CaLaGa2 (space group Amm2); r²SCAN with the coupling to phonons; Sommerfeld coefficient γ (r2SCAN, SOC-corrected where applicable): 10.33 mJ/(mol K²)
orthorhombic B2BaSe6 (space group Cmce); HSE06; calculated energy band gap: 2.7 eV
trigonal ILaNi (space group P-3m1); r²SCAN+rVV10; net magnetic moment μ: 0.0 Bohr magnetons per atom
AgCuInGaTe4 (space group I-4); strained cells' levels (r²SCAN, without spin-orbit coupling); hole deformation potential: 2.6 eV
SrCaLaBiO6 (space group Pc); r2SCAN; dh: 1.4 pC/N; largest shear piezoelectric strain constant: 3.9 pC/N; maximum thickness-shear mode (TSM) coupling k²: 0.4 %
InGeSe (space group R-3m), scheme: MBD-FI, parts: layers; HSE06+TS (on r²SCAN+rVV10's structures); exfoliation energy per unit area (HSE06+TS-vdW): 18.8 meV/Å^2
tetragonal NSbTb2 (space group P4/nmm); HSE06 (remark: 4f levels left out); calculated energy band gap: 0.0 eV
tetragonal FeGeMg30O32 (space group P4/mmm); r²SCAN+U; net magnetic moment μ: 0.0 Bohr magnetons per atom
orthorhombic Ag4CdSr(130) surface (space group Cmmm); r2SCAN; work function Φ: 3.6 eV
monoclinic GeTe2 (space group P2_1/c); r²SCAN+rVV10; B0: 12 GPa
tetragonal ordered CdSe0.5S0.5 (space group I-42d); r²SCAN+rVV10; ρ: 5.23 g/cc; energy above the lowest-energy combination of other phases: 4 meV/atom; cohesive energy per atom: 2.86 eV atom⁻¹
orthorhombic O3RuY (space group Pnma); r2SCAN; ΔHf: -2.4 eV atom⁻¹